Computed values

NH$_2$/H-terminated Si(100)-(2×1) (one of each per dimer, all NH$_2$ on the same side of the dimer row), band of the Si-N stretch of NH2 bonded to Si (mixed with the motion of the slab's own bonds; 2 modes per cell) at the reacting site before the step N-H* + HfCl4 → N-HfCl3* + HCl, supercell cross-section 1.2 nm² | rev-vdW-DF2 | avg. bond length (stretching bonds) 1.758 Å
wurtzite AlN with Sc on 29.2% of the cation sites, stress-free, one quasi-random Al34Sc14N48 cell, uniform polarization reversal through the layered hexagonal structure | r2SCAN+rVV10 (remark: this method missed its lab check; real films switch at far lower fields) | intrinsic switching field from the maximum slope of the energy path, forward 15.3 MV/cm | backward intrinsic coercive field (maximum-slope estimate from the switching path) 15.1 MV/cm
interstitial Hf near the monoclinic HfO$_2$(001)/amorphous SiO$_2$ interface, amorphous SiO$_2$ layer, 1.1 Å away from interface 2, bonded to 5 oxygen atom(s) when the charge is +4 and 6 when it is -2 | TASK (remark: one site in one model; one charge is only metastable; includes a wider rearrangement of the stack; the defect moves or rebonds away from this site; the same calculation in HSE06 missed its lab check) | Fermi level above the monoclinic HfO$_2$ VBM at which charge states 0 and -1 have equal formation energy 5.64 eV
the gas-phase reaction TaCl4(NHEt) → TaCl4(NH2) + C2H4 | CCSD(T)//PBE0-D3(BJ) (remark: not checked against measurements) | Δ‡H at 298 K (one step) 274.6 kJ/mol
splitting of CH$_2$OH* into CH$_2$* + OH* on the mixed aluminum/cobalt-terminated CoAl(110) surface | r2SCAN+rVV10//rev-vdW-DF2 (remark: not checked against measurements; the slab's lower magnetic state isn't used) | reaction energy at infinite separation of the adsorbed species -1.18 eV
the gas-phase dissociative electron attachment e⁻ + Mo(cod)(CO)4 → Mo(cod)(CO)3⁻ + CO, cod: 1,5-cyclooctadiene | B2GP-PLYP-D3(BJ)//ωB97X-D3(BJ) (remark: not checked against measurements) | minimum energy thermochemically required for the reaction at 0 K 0.19 eV
pristine Cu(100), ordered monolayer of the phosphonic acid C4H11O3P (R-PO(OH)2 → RPO3H* + ½ H2, R = butyl), coverage 5.26 molecules nm⁻², 2 per surface cell | r2SCAN+rVV10 on rev-vdW-DF2 geometries (remark: not checked against measurements) | substrate work function before coating 4.66 eV
reaction Rh(Me-amd)* + O* → Rh* + CH3NC(CH3)(O)NCH3* on Rh(111), Me-amd: N,N'-dimethylacetamidinate | rev-vdW-DF2 (remark: this method puts whole depositions too far uphill) | reaction energy at infinite separation of the adsorbed species 1.02 eV